Simulation summary

crystal & space group & system & theory & remark & result \\
\hline
FeIn2Se4 & I-42m & (101) surface, 15.4 Å film & MS-B86bl & doubtful: it includes the strain energy of another functional's geometry & E$_{surf}$ 0.3 J/m² \\
Nb3Ru7Ir2 & P-4m2 & neutral Nb vacancy (next to 4 Ir and 8 Ru), 48-atom cell & r2SCAN & doubtful: the average over energy may be far from the value at the Fermi level itself, and can even change the other way & electronic density of states near the Fermi level (within about 0.4 eV) 1.008 states/eV per atom \\
MgSnSb2 & I-42d & - & MACE-MPA-0 (machine-learned potential) & - & elastic stiffness coefficient c$_{44}$ 15.25 GPa; Poisson's ratio (Hill) 0.383; speed of sound (longitudinal, polycrystalline) 3.576 km/s; v$_{t}$ (polycrystal) 1.555 km/s; θ$_{D}$ from the mean sound velocity 159.6 K \\
SnGeSi8 & P1 & neutral Ge-on-Si antisite (site 6 of 8), 30-atom cell, from the pure elements & r2SCAN & - & formation energy 0.0 eV \\
Ag3 Au1 Cu1 & C2/c, No. 15 & - & PBEsol & - & atomic volume 16 Å3/atom \\
Bi1 U1 & Fm$\bar{3}$m, No. 225 & - & HSE06 & - & theoretical band gap E$_{g}$ 0.0 eV \\
RbKAu2 & Amm2 & (010) surface, 4.7 Å film & r2SCAN & - & average distance from each atom to its closest neighbor 3.068 Å; slab thickness d between the centres of the outermost atoms 3.586 Å; min. internuclear distance 2.827 Å \\
cryolite-type Na$_{3}$ScF$_{6}$ & - & titanium dopant on a scandium site, sublattice concentration 1/4 & BLYP & - & total magnetic moment per cell 1 μ_B; largest atomic spin magnetic moment 0.880 μ_B \\